formula  symmetry  system  theory  remark  result
calcium thallium lead bromide CaTl₂PbBr₆  R3  -  r2SCAN meta-GGA  doubtful  hole mass (harmonic mean over directions) 1.542 m_e
intermetallic Hf₄MnFe₃  P4/mmm  point defect Hf_Mn⁰, 32-atom cell, from the pure elements  DFT (PBEsol)  -  formation energy 2.2 eV
ordered Mg₁.₅Zn₀.₅GaPN₄  P1  -  HSE06 hybrid DFT  -  electron effective mass 0.33 electron masses
ruthenium platinum oxide RuPtO₄  P2₁/c  (010) slab, 4.5 Å film  TM  -  work function 6.1 eV